Calculated properties

| Compound | Space group | System | Method | Remark | ΔE_sub [eV] |
|---|---|---|---|---|---|
| NaAgTl2F6 | R3 | O substituting for F (2-fold site), 1 in 18 | SevenNet-l3i5+D3(BJ) (machine-learned potential) | - | 2.46 |
| SrGaSi | No. 187 | Al incorporated on the Ga sublattice, 1 out of 8 | r²SCAN | - | 0.28 |
| Hf2Zr2NbS10 | No. 156 | Se incorporated on the S sublattice (site 4 of 10), 1 out of 30 | HSE06+D3(BJ) | doubtful: it includes the strain energy of another functional's geometry | 0.54 |
| A15 niobium-tin | No. 223 | Pt incorporated on the Sn sublattice, 1 out of 8 | BEEF-vdW | doubtful: it includes the strain energy of another functional's geometry | -0.75 |
| Pt3Ag5 | No. 123 | Mg incorporated on the Ag sublattice (site 2 of 3), 1 out of 20 | MACE-MPA-0 (machine-learned potential) | - | -1.43 |
| Ba2AuSn3 | No. 69 | Sb incorporated on the Sn sublattice (site 1 of 2), 1 out of 12 | GGA-PBEsol | - | -0.14 |
| CaHf3Pd12 | No. 123 | Zr incorporated on the Hf sublattice (site 1 of 2), 1 out of 6 | r²SCAN | - | 0.14 |
| Nb2WMo4 | No. 160 | Sn incorporated on the Nb sublattice (site 1 of 2), 1 out of 8 | r²SCAN | - | 1.01 |
| Sc2FeIr5B2 | No. 127 | Ga incorporated on the B sublattice, 1 out of 8 | r²SCAN | - | 1.80 |
| BaIrNiCu | No. 160 | Co incorporated on the Ir sublattice, 1 out of 8 | r²SCAN | - | 0.78 |
| LiBaBi | No. 194 | Sb incorporated on the Bi sublattice, 1 out of 8 | PET-OMAD-S (machine-learned potential) | - | -0.26 |
| Sr2PtCu3Ge4 | C222 | Bi substituting for Ge (site 3 of 3), 1 in 12 | GGA-PBEsol | doubtful | 0.37 |
| Sc2S3 | Fddd | Se substituting for S (site 2 of 2), 1 in 24 | GGA-PBEsol | - | 0.48 |
| Zr5AlC2 | No. 187 | Zn incorporated on the Al sublattice, 1 out of 4 | PET-MAD-S 1.6 (machine-learned potential) | - | 0.61 |
| Ba4SiCl4 | No. 12 | K incorporated on the Ba sublattice (next to 4 Cl and 2 Si), 1 out of 12 | GGA-PBEsol | doubtful | 0.94 |
| stannite copper cadmium tin selenide | - | Rh incorporated on the Sn sublattice, 1 out of 4 | DFT-LDA | doubtful: it includes the strain energy of another functional's geometry | 1.43 |